- Ge dangling bond backed by two Si and one Ge near the interface of SiO2 on relaxed Si0.25Ge0.75(001), 0.9 Å into the Si0.25Ge0.75 from interface 1, total charge 0, reaction: Ge-H + H′2 → Ge-H′ + HH′: RPBE (remark: one path at one site in one model; the products have a lower arrangement; the same calculation in HSE06 missed its lab check) relative energy of the final state (zero = neutral passivated site alone + H2 gas) 1.02 eV